Calculated properties

Crystal  Symmetry  System  Method  Remark  Result
AuBa2O4Tl  P4/mmm  -  LAK  -  density of states within about 0.2 eV of the Fermi level 0.026 states/eV per atom
Ga2S3Sb2Te3  R-3m  -  r2SCAN+rVV10  -  density of states within about 0.2 eV of the Fermi level 0.193 states/eV per atom
rock-salt NTi  -  -  r2SCAN+SOC  -  density of states within about 0.2 eV of the Fermi level 0.409 states/eV per atom
NbTaTi  I4mm  -  LDA (VWN)  -  density of states within about 0.2 eV of the Fermi level 1.797 states/eV per atom; mean Fermi velocity 3.228 10⁵ m/s
Cu2PbTe3  Imm2  -  SOGGA  -  density of states within about 0.2 eV of the Fermi level 0.526 states/eV per atom
Co2P2Y  I4/mmm  biaxially strained by -2.4% in the (100) plane  vdW-DF-cx  -  density of states within about 0.2 eV of the Fermi level 0.498 states/eV per atom; spin polarisation near the Fermi level -13.00 %; largest spin moment on one atom 0.608 μB
InPdSb  P3m1  -  HSEsol+SOC  -  density of states within about 0.2 eV of the Fermi level 0.337 states/eV per atom; mean Fermi velocity 10.38 10⁵ m/s
Hf3N2  R-3m  at the lattice parameters of Ti3N2  DFT-r2SCAN  -  density of states within about 0.2 eV of the Fermi level 0.297 states/eV per atom; Drude plasma energy (mean over directions) 3.604 eV; Drude plasma energy (in the basal plane) 3.195 eV; Drude plasma energy (along c) 4.306 eV; resistivity times mean free path, ρλ (mean over directions) 18.07 10⁻¹⁶ Ω m²; resistivity times mean free path, ρλ (in the basal plane) 19.70 10⁻¹⁶ Ω m²
GeHf2SiTi2  P4mm  -  vdW-DF-cx  -  density of states within about 0.2 eV of the Fermi level 0.810 states/eV per atom
AlNi2Ta  P4/mmm  -  DFT-PBEsol  -  density of states within about 0.2 eV of the Fermi level 0.694 states/eV per atom; shear modulus (Hill average) 82.55 GPa; Young's modulus (Hill average) 217.7 GPa; elastic constant C11 259.7 GPa; elastic constant C12 171.9 GPa; elastic constant C13 163.9 GPa
STa6Te3  Amm2  -2% [010] uniaxial strain  rVV10  -  density of states within about 0.2 eV of the Fermi level 0.631 states/eV per atom; energy relative to the unstrained cell 5.485 meV/atom; uniaxial stress, positive in tension -3.886 GPa
BaNi3  R-3m  +1% [0001] uniaxial strain  r2SCAN+rVV10  -  density of states within about 0.2 eV of the Fermi level 0.808 states/eV per atom; mean Fermi velocity 3.175 10⁵ m/s; energy relative to the unstrained cell 0.785 meV/atom; uniaxial stress, positive in tension 1.295 GPa
γ-AlTi  -  -  rSCAN  -  density of states within about 0.2 eV of the Fermi level 0.791 states/eV per atom; mean Fermi velocity 4.092 10⁵ m/s
AgAl3PtRu  Amm2  at the lattice parameters of RuPtCuAl3  DFT-HSE06  -  density of states within about 0.2 eV of the Fermi level 0.355 states/eV per atom
TaTiGe2Si2  C2  -  rSCAN  -  density of states within about 0.2 eV of the Fermi level 0.288 states/eV per atom
Ti2SSe3  Pm  -  r2SCAN+D3(BJ)  -  density of states within about 0.2 eV of the Fermi level 0.192 states/eV per atom
Sc2AuGa3  P3m1  -  DFT-r2SCAN  -  density of states within about 0.2 eV of the Fermi level 0.225 states/eV per atom; Drude plasma energy (mean over directions) 2.269 eV; Drude plasma energy (in the basal plane) 2.562 eV; Drude plasma energy (along c) 1.522 eV; resistivity times mean free path, ρλ (mean over directions) 42.34 10⁻¹⁶ Ω m²; resistivity times mean free path, ρλ (in the basal plane) 33.83 10⁻¹⁶ Ω m²
CoGe2IrLu  I-4m2  -  PBEsol+SOC  -  density of states within about 0.2 eV of the Fermi level 0.439 states/eV per atom
TaW2  Cmcm  -  DFT-HSE06  -  density of states within about 0.2 eV of the Fermi level 0.369 states/eV per atom
GeSn9  R3m  -  DFT (LDA)  -  density of states within about 0.2 eV of the Fermi level 0.047 states/eV per atom
Cu4RhTi  F-43m  -  HISS  -  density of states within about 0.2 eV of the Fermi level 0.581 states/eV per atom
AuCrZr2  Fm-3m  -  DFT-HSE06  doubtful: a missing or small moment may come from starting with too little spin, or none  density of states within about 0.2 eV of the Fermi level 0.921 states/eV per atom; mean Fermi velocity 3.230 10⁵ m/s; shear modulus (Hill average) 43.20 GPa; Young's modulus (Hill average) 118.1 GPa; elastic constant C11 211.2 GPa; elastic constant C12 115.2 GPa
MnFeAl2  P4/mmm  +2% biaxial strain in the (100) plane, other dimensions held  LDA (VWN)  -  density of states within about 0.2 eV of the Fermi level 0.884 states/eV per atom; mean Fermi velocity 2.512 10⁵ m/s; spin polarisation near the Fermi level -45.49 %; largest spin moment on one atom 2.209 μB
CaPtN  P42/mmc  +3% biaxial strain in the (110) plane  DFT-r2SCAN  -  density of states within about 0.2 eV of the Fermi level 0.282 states/eV per atom; energy relative to the unstrained cell 10.09 meV/atom; mean in-plane stress, positive in tension 3.097 GPa
Cu6InSn  P-6m2  -  DFT (LDA)  -  density of states within about 0.2 eV of the Fermi level 0.289 states/eV per atom
Ag2NiO2Se2Sr2  I4/mmm  -  DFT-PBEsol  -  density of states within about 0.2 eV of the Fermi level 0.497 states/eV per atom; spin polarisation near the Fermi level -55.43 %; shear modulus (Hill average) 33.83 GPa; Young's modulus (Hill average) 88.20 GPa; elastic constant C11 127.7 GPa; elastic constant C12 91.49 GPa
Mn2FeB2  Cmmm  -  vdW-DF-cx  -  density of states within about 0.2 eV of the Fermi level 0.724 states/eV per atom; spin polarisation near the Fermi level 29.25 %; largest spin moment on one atom 2.326 μB
GeInTe2  R-3m  -  LDA (VWN)  -  density of states within about 0.2 eV of the Fermi level 0.440 states/eV per atom; mean Fermi velocity 7.177 10⁵ m/s
Au2Si2Y  I4/mmm  +6.75% shear, axes [110] and [001]  DFT (LDA)  -  density of states within about 0.2 eV of the Fermi level 0.239 states/eV per atom; energy relative to the unstrained cell 16.89 meV/atom; shear stress 4.445 GPa
CuNiSi2Ti  I-4m2  -  WC  -  density of states within about 0.2 eV of the Fermi level 0.382 states/eV per atom
CrGaRu2  Fm-3m  -  TM  -  density of states within about 0.2 eV of the Fermi level 0.978 states/eV per atom; mean Fermi velocity 1.834 10⁵ m/s; spin polarisation near the Fermi level 78.89 %; largest spin moment on one atom 1.458 μB
HfS2SnTe2  P3m1  +2% [11-20] uniaxial strain  rVV10  -  density of states within about 0.2 eV of the Fermi level 0.295 states/eV per atom; energy relative to the unstrained cell 1.646 meV/atom; uniaxial stress, positive in tension 1.008 GPa